First-principles data

compound	symmetry	system	theory	remark	result
half-Heusler ZrCoBi	-	-	vdW-DF2	-	formation enthalpy -0.31 eV/atom
CdZn2SeTe2	I-4m2	-	LDA	-	mean atomic volume 27.5 Å³ per atom
rhombohedral aluminium carbide	-	biaxial ε∥ = -1.5%, (11-20) plane	DD-r2SCANH	-	computed minimum vertical band gap 3.098 eV
CdZn4Se2Te3	R3m	-	Stillinger-Weber (force field)	without LO-TO splitting	top zone-centre optical mode 306 1/cm
SrCaCdAsSb	Cmc2_1	-2% [100] uniaxial strain	PBEsol	-	mean atomic volume 28.2 Å³ per atom
TaPt2	I4/mmm	-	PET-MAD-S 1.6 (machine-learned potential)	-	VRH shear modulus G 55.81 GPa; Young's modulus (Voigt–Reuss–Hill average) 154.8 GPa; elastic modulus C11 261.5 GPa; elastic modulus C12 251.1 GPa; elastic modulus C13 157.2 GPa; elastic modulus C33 399.9 GPa
NaICl2	C2/c	-	PBE0	-	computed minimum vertical band gap 3.550 eV
Ga2SbBi	I-42d	-	PBEsol	-	formation enthalpy -0.03 eV/atom